Simulation summary

Fe2Rh2Pt5 [Fmmm], (010) surface, 11.4 Å film by BEEF-vdW -> E_vac − E_F 5.33 eV
Mo2V [I4/mmm, tetragonal], (001) face, film thickness 13.8 Å by PBEsol -> E_vac − E_F 4.10 eV
Y2ZrAs3 [I4/mmm], (110) surface, 11.2 Å film by LDA -> E_vac − E_F 3.87 eV
AlNiPdRh [F-43m, cubic], (110) face, film thickness 6.3 Å by PBEsol -> E_vac − E_F 4.94 eV
InSbSe3, neutral vacant Sb site (VSb) in a sheet, simulation box of 35 atoms by LDA (remark: doubtful) -> E_vac − E_F 5.68 eV
BaCuIrRh [R3m, rhombohedral], (11-20) face, film thickness 8.7 Å by LDA (remark: doubtful) -> E_vac − E_F 3.42 eV
Ba2Rh [P-3m1, trigonal], (11-20) face, film thickness 6.6 Å by r²SCAN -> E_vac − E_F 2.18 eV
YMnC2 [P63/mmc], (11-20) surface, 5.0 Å film by PBEsol (remark: doubtful: the cells may differ in a second way, such as a distortion that only some of them made, so their differences needn't come from the stated change) -> E_vac − E_F 2.59 eV
Ru5TaTi4 [P4/mmm, tetragonal], (110) face, film thickness 8.7 Å by r²SCAN -> E_vac − E_F 4.60 eV
Fe3Ni2 [Pmna, orthorhombic], (100) face, film thickness 6.0 Å by r²SCAN -> E_vac − E_F 4.80 eV
Zr2Ti2N3 [C2/m], (001) surface, 15.3 Å film by HSE06 -> E_vac − E_F 3.46 eV
B2CoCr2 [P4/mbm, tetragonal], (101) face, film thickness 6.5 Å by r²SCAN -> E_vac − E_F 4.11 eV
AlAs2Zr6, thin film exposing the (10-10) face, ca. 13 Å thick, in the ordered crystal's own setting, outermost Zr sites occupied by Ti by HISS -> E_vac − E_F 3.46 eV
InMgPt2 [I4/mmm, tetragonal], (100) face, film thickness 6.2 Å by r²SCAN+rVV10 -> E_vac − E_F 4.25 eV
Ag5La4Pd2 [P2/m, monoclinic], (100) face, film thickness 14.8 Å by HSE06 -> E_vac − E_F 3.46 eV
Ti3GaN [P4/mbm], (100) surface, 5.7 Å film by r²SCAN+SOC -> E_vac − E_F 2.76 eV
TaNb2W2Mo [Amm2], (010) surface, 9.0 Å film by PBEsol -> E_vac − E_F 4.67 eV
NiTi martensite, (100) face, film thickness 11.3 Å by LDA -> E_vac − E_F 3.45 eV
As2Cu2U [P-3m1, trigonal], (11-20) face, film thickness 6.0 Å by PBEsol -> E_vac − E_F 3.85 eV
IrMo, thin film exposing the (110) face, parent-cubic {100} orientation, thickness of about 10 Å, with replacement of the outermost iridium by cobalt by vdW-DF-cx -> E_vac − E_F 4.36 eV
Pu [Fddd, orthorhombic], (010) face, film thickness 9.7 Å by r²SCAN+SOC -> E_vac − E_F 3.15 eV
Y4Sc3 [I4/mmm], (100) surface, 8.5 Å film by PBEsol -> E_vac − E_F 3.12 eV
NPtZr3 [Cmcm, orthorhombic], (110) face, film thickness 12.8 Å by PBEsol -> E_vac − E_F 3.25 eV
PdS2V [P-6m2, hexagonal], (11-20) face, film thickness 7.7 Å by LDA -> E_vac − E_F 4.79 eV